Q: What does optB88-vdW//rev-vdW-DF2 give for atomic H adsorbed on Ru(10-15) precovered with 17.7 Si per nm² (1.35 nm² cell) (remark: the same calculation in rev-vdW-DF2 missed its lab check on clean surfaces; the surface itself rearranges; the layer rearranges into a lower form than its reference; the layer is metastable)?
A: The formation energy E_f with respect to gaseous H2 is -0.77 eV and the change in E_ads with respect to the pristine surface (positive = less strongly bound) is -0.17 eV.

Q: What does optB88-vdW//rev-vdW-DF2 give for TiO adsorbed on N/Ti-terminated TiN(100) (remark: the same calculation in rev-vdW-DF2 missed its lab check)?
A: The formation energy with Ti(s), H2O(g) and H2(g) as reference states is -0.87 eV.